DFT results

1. α-cristobalite SiO$_{2}$(101) terminated by 4.9 non-geminal single silanol groups per nm², reaction O-AlCl2* + H2O + H2O → O-AlCl(OH)* + HCl + H2O (co-reactant's ligand exchange; following O-H* + AlCl3 → O-AlCl2* + HCl; the grafted Al is bonded to one O and one OH of the surface), 1.63 nm² cell: r2SCAN+rVV10 (remark: the saddle covers only part of the step) minimum possible magnitude of the imaginary frequency at the saddle point 51 cm^-1